According to r²SCAN, the crystalline HfAlN₂/a-HfO₂ interface, with 2 O/nm² at the interface (remark: a learned potential made the glass) has a vacuum work function of the electrode cleaved from the insulator of 4.253 eV and an unrelaxed work of separation of 4.153 J m⁻².

At the r²SCAN level, the largely disordered HfRu/a-HfSiO₄ interface, with 4.5 O/nm² at the interface (remark: a learned potential made the glass) shows a vacuum work function of the electrode cleaved from the insulator of 3.920 eV.

At the r²SCAN level, the crystalline TaZr/a-HfSiO₄ interface, with 7 O/nm² at the interface (remark: a learned potential made the glass) shows a vacuum work function of the electrode cleaved from the insulator of 3.317 eV and an unrelaxed work of separation of 2.234 J m⁻².

At the r²SCAN level, the crystalline AlMo/a-HfSiO₄ interface, with 7 O/nm² at the interface (remark: a learned potential made the glass) shows a vacuum work function of the electrode cleaved from the insulator of 4.723 eV and an unrelaxed work of separation of 1.535 J m⁻².

At the r²SCAN level, the crystalline CuMo/a-Al₂O₃ interface, with 4.5 O/nm² at the interface (remark: a learned potential made the glass) shows a vacuum work function of the electrode cleaved from the insulator of 4.963 eV and an unrelaxed work of separation of 2.234 J m⁻².

At the r²SCAN level, SbSr on amorphous Al2O3 (remark: a learned potential made the glass) shows a vacuum work function of the electrode cleaved from the insulator of 2.419 eV and an unrelaxed work of separation of 1.564 J m⁻².

At the r²SCAN level, the largely disordered Hf₃Ba/a-ZrO₂ interface, with 2 O/nm² at the interface (remark: a learned potential made the glass) shows a vacuum work function of the electrode cleaved from the insulator of 2.910 eV and an unrelaxed work of separation of 4.594 J m⁻².

At the r²SCAN level, the crystalline MoTiC₂/a-ZrO₂ interface, with 2 O/nm² at the interface (remark: a learned potential made the glass) shows a vacuum work function of the electrode cleaved from the insulator of 4.800 eV and an unrelaxed work of separation of 3.535 J m⁻².

According to r²SCAN, the Co₃Mg/a-HfSiO₄ interface (remark: a learned potential made the glass) has a vacuum work function of the electrode cleaved from the insulator of 3.363 eV and an unrelaxed work of separation of 1.551 J m⁻².

According to r²SCAN, the crystalline Ti₃HfC₄/a-HfO₂ interface, with 2 O/nm² at the interface (remark: a learned potential made the glass) has a vacuum work function of the electrode cleaved from the insulator of 4.833 eV and an unrelaxed work of separation of 4.045 J m⁻².

At the r²SCAN level, the crystalline HfZrN₂/a-HfO₂ interface (remark: a learned potential made the glass) shows a vacuum work function of the electrode cleaved from the insulator of 3.897 eV and an unrelaxed work of separation of 1.603 J m⁻².

According to r²SCAN, the MoRu/a-HfO₂ interface (remark: a learned potential made the glass) has a vacuum work function of the electrode cleaved from the insulator of 4.166 eV and an unrelaxed work of separation of 2.487 J m⁻².

According to r²SCAN, largely disordered Al3Pt on amorphous HfO2 with 4.5 O/nm² between them (remark: a learned potential made the glass) has a vacuum work function of the electrode cleaved from the insulator of 4.442 eV.

According to r²SCAN, the GaRu/a-HfO₂ interface (remark: a learned potential made the glass) has a vacuum work function of the electrode cleaved from the insulator of 4.321 eV and an unrelaxed work of separation of 1.189 J m⁻².

At the r²SCAN level, the W₃Re/a-HfSiO₄ interface (remark: a learned potential made the glass) shows a vacuum work function of the electrode cleaved from the insulator of 4.238 eV and an unrelaxed work of separation of 1.962 J m⁻².

At the r²SCAN level, the largely disordered RuSr/a-ZrO₂ interface, with 2 O/nm² at the interface (remark: a learned potential made the glass) shows a vacuum work function of the electrode cleaved from the insulator of 2.783 eV and an unrelaxed work of separation of 3.254 J m⁻².

At the r²SCAN level, the crystalline Ru₃Re/a-HfO₂ interface, with 7 O/nm² at the interface (remark: a learned potential made the glass) shows a vacuum work function of the electrode cleaved from the insulator of 6.111 eV and an unrelaxed work of separation of 1.623 J m⁻².

According to r²SCAN, the crystalline Ti₃YN₄/a-HfO₂ interface, with 2 O/nm² at the interface (remark: a learned potential made the glass) has a vacuum work function of the electrode cleaved from the insulator of 4.708 eV and an unrelaxed work of separation of 3.674 J m⁻².

At the r²SCAN level, the crystalline HfC/a-HfSiO₄ interface, with 2 O/nm² at the interface (remark: a learned potential made the glass) shows a vacuum work function of the electrode cleaved from the insulator of 4.836 eV and an unrelaxed work of separation of 1.577 J m⁻².

According to r²SCAN, the Sc₃In/a-HfO₂ interface (remark: a learned potential made the glass) has a vacuum work function of the electrode cleaved from the insulator of 3.193 eV and an unrelaxed work of separation of 3.866 J m⁻².

At the r²SCAN level, the Y₃Pt/a-Al₂O₃ interface (remark: a learned potential made the glass) shows a vacuum work function of the electrode cleaved from the insulator of 2.948 eV.

At the r²SCAN level, the crystalline Tc₃Nb/a-HfSiO₄ interface (remark: a learned potential made the glass) shows a vacuum work function of the electrode cleaved from the insulator of 4.419 eV and an unrelaxed work of separation of 1.994 J m⁻².

At the r²SCAN level, the crystalline MoZrC₂/a-ZrO₂ interface (remark: a learned potential made the glass) shows a vacuum work function of the electrode cleaved from the insulator of 3.451 eV and an unrelaxed work of separation of 1.996 J m⁻².

At the r²SCAN level, the crystalline W₃TaN₄/a-HfO₂ interface, with 2 O/nm² at the interface (remark: a learned potential made the glass) shows a vacuum work function of the electrode cleaved from the insulator of 5.544 eV and an unrelaxed work of separation of 2.060 J m⁻².